{"compound": "CsSbH", "space_group": "C2/m, monoclinic", "method": "r2SCAN", "hole mass (harmonic mean over directions) [m_e]": 0.478, "shear modulus (Hill average) [GPa]": 5.24, "Young's modulus (Hill average) [GPa]": 13.27, "Poisson's ratio (Hill average)": 0.266, "longitudinal speed of sound in a polycrystal [km/s]": 2.030}
{"compound": "Fe₆PtNi", "space_group": "Fm3̄m, cubic", "method": "PBEsol", "largest spin moment on one atom [μB]": 2.603, "shear modulus (Hill average) [GPa]": 49.74, "Young's modulus (Hill average) [GPa]": 134.7, "elastic constant C11 [GPa]": 176.4, "elastic constant C12 [GPa]": 142.9, "elastic constant C44 [GPa]": 98.96}
{"compound": "Mn₃Fe₂Pt", "space_group": "P3m1, trigonal", "method": "PBEsol", "remark": "not the ground state; doubtful", "density of states within about 0.2 eV of the Fermi level [states/eV per atom]": 1.207, "spin polarisation near the Fermi level [%]": 1.27, "shear modulus (Hill average) [GPa]": 140.7, "Young's modulus (Hill average) [GPa]": 347.2, "elastic constant C11 [GPa]": 475.3, "elastic constant C12 [GPa]": 132.7}
{"compound": "NbCoSe2", "space_group": "P-4m2", "system": "+2.4% biaxial strain in the (001) plane", "method": "LDA", "net moment [μB/atom]": 0.05}
{"compound": "Ag₂HgPbS₂Te₂", "space_group": "Aem2, orthorhombic", "method": "PET-OMat-S (machine-learned potential)", "energy of formation [eV/atom]": -0.10}
{"compound": "Cu2C2N2SeS", "space_group": "P3m1", "method": "PBEsol", "mean electron mass [m_e]": 0.48}
{"compound": "ZnAl₂Se₂S₂", "space_group": "P4̄, tetragonal", "method": "SCAN0", "calculated smallest direct gap [eV]": 4.607}
{"compound": "Sc₃YGaN₅", "space_group": "Imm2, orthorhombic", "method": "PBEsol", "lowest optical phonon at the zone centre (negative if imaginary) [cm⁻¹]": -97.45}
{"compound": "ErIrSi₃", "space_group": "I4mm, tetragonal", "system": "+0.8% uniaxial strain parallel to [001]", "method": "PBEsol", "lattice constant a [Å]": 4.123, "lattice constant c [Å]": 9.875, "density [g/cm³]": 8.779, "mean distance to the nearest neighbour [Å]": 2.473, "shortest distance from Ir to its first shell of neighbours [Å]": 2.323, "longest distance from Ir to its first shell of neighbours [Å]": 2.347}
{"compound": "V4Pd5Pt3", "space_group": "C2", "system": "+1.5% biaxial strain in the (001) plane", "method": "r2SCAN", "longest distance from V to its first shell of neighbours [Å]": 2.897, "strain normal to the (001) plane [%]": -1.690}
{"compound": "In₃As₂Sb", "space_group": "Immm, orthorhombic", "method": "r²SCAN+SOC", "remark": "doubtful: it includes the strain energy of another functional's geometry", "energy of formation [eV/atom]": -0.11}
{"compound": "InGa₄P₂As₃", "space_group": "Imm2, orthorhombic", "system": "-1% uniaxial strain parallel to [010]", "method": "r2SCAN", "hole mass (harmonic mean over directions) [m_e]": 0.319}